First-principles data

Mg₂Hg₇Se₂S₇ (space group Imm2, No. 44); r2SCAN+rVV10; E_f: -0.5 eV per atom
Ir₅Ge₃ (space group I4/mcm, No. 140); r²SCAN; E_f: 0.1 eV per atom
Ti₃In₂Pb (space group Pmma, No. 51); r²SCAN; E_f: -0.2 eV per atom
Lu₃GeV₈O₂₄ (space group P1, No. 1); HSE06; E_f: -2.7 eV per atom
In4SnBi2Te (space group Cm); r2SCAN+rVV10; E_f: -0.1 eV per atom
Y₅Au₂Bi (space group I4/mcm, No. 140); r2SCAN+rVV10; E_f: -0.8 eV per atom
Cs8Li5Cu3Te8 (space group P-6m2); HSE06+D3; E_f: -1.0 eV per atom
NaLuPt6Ag2B2 (space group P6/mmm); r²SCAN; E_f: -0.6 eV per atom